the reaction RuH(PF3)2* → RuH(PF3)* + PF3* on Al-terminated RuAl(100) by harmonic transition-state theory on r2SCAN+rVV10//rev-vdW-DF2 (remark: the same calculation in rev-vdW-DF2 missed its lab check on barriers; an adsorbate has partly split; only an estimate, as no saddle converged) → 300 °C reverse rate constant per site at unit coverages, log10(k/s⁻¹) -0.1
surface reaction cyclo[CCCHCHCH]* → CCHCHCHC* on a TaSi2(10-12) surface terminated by Si by harmonic transition-state theory on RPBE//rev-vdW-DF2 → log10 of the reverse rate constant in s⁻¹ at 300 °C 5.8
the reaction SiH3I* → SiH3* + I* on Ni/Si-terminated NiSi(111) by harmonic transition-state theory on RPBE//rev-vdW-DF2 (remark: the saddle is mainly another motion than the bond's breaking) → 300 °C reverse rate constant per site at unit coverages, log10(k/s⁻¹) -2.8, log₁₀ of the surface reaction probability per collision from the gas phase at 300 °C -8.2
cleavage of hydrogen from surface-bound CNH2, with CNH and H both staying adsorbed, on C54-TiSi2(111) terminated by silicon by harmonic transition-state theory on r2SCAN+rVV10//rev-vdW-DF2 (remark: the same calculation in rev-vdW-DF2 missed its lab check on barriers; the surface itself rearranges) → 300 °C reverse rate constant per site at unit coverages, log10(k/s⁻¹) 5.0
the reaction AlH(CH3)2I* + TiI3* → Ti(CH3)I3* + AlH(CH3)I* on Al-terminated Al3Ti(110) by harmonic transition-state theory on rev-vdW-DF2 (remark: this method missed its lab check on barriers) → 300 °C reverse rate constant per site at unit coverages, log10(k/s⁻¹) 6.4
the reaction Al(CH3)3* + RuCl4* → Al(CH3)3Cl* + RuCl3* on Ru(0001) by harmonic transition-state theory on rev-vdW-DF2 (remark: this method missed its lab check on barriers; a bond is so stretched that an adsorbate may be little more than its pieces; only an estimate, as no saddle converged) → 300 °C reverse rate constant per site at unit coverages, log10(k/s⁻¹) 7.6
SiH4(ads) → SiH3(ads) + H(ads) on Mo(110) at a Br precoverage of 3.6 nm⁻², surface cell area 1.12 nm² by harmonic transition-state theory on RPBE//rev-vdW-DF2 (remark: an adsorbed state may be short-lived) → 300 °C reverse rate constant per site at unit coverages, log10(k/s⁻¹) 7.4
cleavage of hydrogen from surface-bound CH2N, with HCN and H both staying adsorbed, on tetragonal WSi2(112) terminated by silicon by harmonic transition-state theory on r2SCAN+rVV10//rev-vdW-DF2 (remark: the same calculation in rev-vdW-DF2 missed its lab check on barriers; the surface itself rearranges; the barrier may be too low, as DFT didn't follow the whole path) → 300 °C reverse rate constant per site at unit coverages, log10(k/s⁻¹) 2.3
scission of AlH2I* into AlH2* and I* on γ-TiAl(110) terminated by Al by harmonic transition-state theory on r2SCAN+rVV10//rev-vdW-DF2 (remark: the same calculation in rev-vdW-DF2 missed its lab check on barriers; the slab's lower magnetic state isn't used) → 300 °C reverse rate constant per site at unit coverages, log10(k/s⁻¹) 11.8, log₁₀ of the surface reaction probability per collision from the gas phase at 300 °C 0.0
the reaction HF* → F* + H* on Al-terminated θ-CuAl2(001) precovered with 10.9 F per nm², 1.46 nm² cell by harmonic transition-state theory on optB88-vdW//rev-vdW-DF2 (remark: the same calculation in rev-vdW-DF2 missed its lab check on clean surfaces' barriers; the surface itself rearranges; the layer has a lower arrangement that the search missed; the barrier may be too high, as the path starts above the reactants' lowest state; counts from the reactant's rearranged layer; the top may be too high, as its layer is in a higher form than the reactant's; the search may have missed a lower arrangement of the layer; may include a further rebuilding of the surface; the saddle is mainly another motion than the bond's breaking) → 300 °C reverse rate constant per site at unit coverages, log10(k/s⁻¹) -10.4
MoCl5* + SiI3* → MoCl4* + SiClI3* step on the (112) surface of tetragonal MoSi2 with Si termination by harmonic transition-state theory on optB88-vdW//rev-vdW-DF2 (remark: the same calculation in rev-vdW-DF2 missed its lab check on barriers; an adsorbate has partly split; close to its periodic image, so may depend on the cell's size; a much lower path may exist; only an estimate, as no saddle converged; further bonds break past the saddle) → 300 °C reverse rate constant per site at unit coverages, log10(k/s⁻¹) -2.5
elementary step Mo(NH)(PF3)* → Mo(NH)* + PF3* on the Mo/N termination of β-Mo2N(001) by harmonic transition-state theory on optB88-vdW//rev-vdW-DF2 (remark: the same calculation in rev-vdW-DF2 missed its lab check on barriers; the program warned about an electronic state; an earlier saddle may be higher; no saddle was found on the path; further bonds break past the saddle) → 300 °C reverse rate constant per site at unit coverages, log10(k/s⁻¹) 10.7
reaction Ni(acac)2* → Ni(CH3C(O)CHC(CH2)O)(acac)* + H* on Si-terminated NiSi2(111), acac: acetylacetonate by harmonic transition-state theory on RPBE//rev-vdW-DF2 (remark: a lower path, on which other bonds change too, may exist; the barrier may be too low, as DFT didn't follow the whole path) → 300 °C reverse rate constant per site at unit coverages, log10(k/s⁻¹) -8.8, log₁₀ of the surface reaction probability per collision from the gas phase at 300 °C -23.9
step in which adsorbed Ta(CH3)3Cl2 and adsorbed AlI2 react to give adsorbed Ta(CH3)3Cl and adsorbed AlClI2 on Al-terminated Al3Ta(110) by harmonic transition-state theory on RPBE//rev-vdW-DF2 (remark: only an estimate, as no saddle converged) → 300 °C reverse rate constant per site at unit coverages, log10(k/s⁻¹) 0.2
SiI3N(C(CH3)(NCH3))(CH3)* → SiI2N(C(CH3)(NCH3))(CH3)* + I* on the Co/Si-terminated CoSi(100) surface by harmonic transition-state theory on RPBE//rev-vdW-DF2 (remark: the saddle is mainly another motion than the bond's breaking) → 300 °C reverse rate constant per site at unit coverages, log10(k/s⁻¹) -3.5, log₁₀ of the surface reaction probability per collision from the gas phase at 300 °C -12.7
elementary step IrCl3* + H* → IrCl2* + HCl* on Ir(111) by harmonic transition-state theory on rev-vdW-DF2 (remark: this method missed its lab check on barriers; a bond is so stretched that an adsorbate may be little more than its pieces; only an estimate, as no saddle converged) → 300 °C reverse rate constant per site at unit coverages, log10(k/s⁻¹) 10.6
SiHCl3* → SiHCl2* + Cl* on Cu(111) by harmonic transition-state theory on RPBE//rev-vdW-DF2 → 300 °C reverse rate constant per site at unit coverages, log10(k/s⁻¹) 1.4, log₁₀ of the surface reaction probability per collision from the gas phase at 300 °C -16.6
splitting of chemisorbed CH3NH2 into adsorbed CH2NH2 and a hydrogen adatom on Si-terminated NbSi2(10-12) by harmonic transition-state theory on rev-vdW-DF2 (remark: this method missed its lab check on barriers) → 300 °C reverse rate constant per site at unit coverages, log10(k/s⁻¹) -0.7, log₁₀ of the surface reaction probability per collision from the gas phase at 300 °C -6.2
the reaction Rh(EtCp)(chd)* → Rh(cyclo[C(CHCH3)CHCHCHCH])(chd)* + H* on Rh(111), chd: 1,3-cyclohexadiene by harmonic transition-state theory on RPBE//rev-vdW-DF2 → 300 °C reverse rate constant per site at unit coverages, log10(k/s⁻¹) 2.1, log₁₀ of the surface reaction probability per collision from the gas phase at 300 °C -13.4
*RhCl(PF3)2 + *AlI2 → *Rh(PF3)2 + *AlClI2 on the mixed Al/Rh-terminated RhAl(110) surface by harmonic transition-state theory on rev-vdW-DF2 (remark: this method missed its lab check on barriers; a pose with a barely broken bond is lower; only an estimate, as no saddle converged) → 300 °C reverse rate constant per site at unit coverages, log10(k/s⁻¹) 5.2
the reaction cyclo[CH(SiI)CHCHCHCH]* → (Cp)* + SiI* on Si-terminated IrSi(011) (axes b < a < c) by harmonic transition-state theory on optB88-vdW//rev-vdW-DF2 (remark: the same calculation in rev-vdW-DF2 missed its lab check on barriers; an adsorbate has partly split; no saddle, as the path falls straight to the products; further bonds break past the saddle) → 300 °C reverse rate constant per site at unit coverages, log10(k/s⁻¹) 11.1
dissociation of adsorbed SiI3OC(CH3)(CHC(CH3)(O)) into adsorbed SiI2OC(CH3)(CHC(CH3)(O)) and an adsorbed I atom on the Si-terminated (111) surface of CoSi2 by harmonic transition-state theory on optB88-vdW//rev-vdW-DF2 (remark: the same calculation in rev-vdW-DF2 missed its lab check on barriers) → 300 °C reverse rate constant per site at unit coverages, log10(k/s⁻¹) -4.0, log₁₀ of the surface reaction probability per collision from the gas phase at 300 °C 0.0
the reaction WOI4* → WOI3* + I* on W(110) by harmonic transition-state theory on optB88-vdW//rev-vdW-DF2 (remark: the same calculation in rev-vdW-DF2 missed its lab check on barriers; a reactant or product has no intact minimum) → 300 °C reverse rate constant per site at unit coverages, log10(k/s⁻¹) 4.5
formation of Co(TMEDA)Cl* and AlCl3* from Co(TMEDA)Cl2* and AlCl2* over Al/Co-terminated CoAl(110), tmeda: tetramethylethylenediamine by harmonic transition-state theory on optB88-vdW//rev-vdW-DF2 (remark: the same calculation in rev-vdW-DF2 missed its lab check on barriers; a lower minimum than the products' lies just after the saddle; only an estimate, as no saddle converged) → 300 °C reverse rate constant per site at unit coverages, log10(k/s⁻¹) 7.9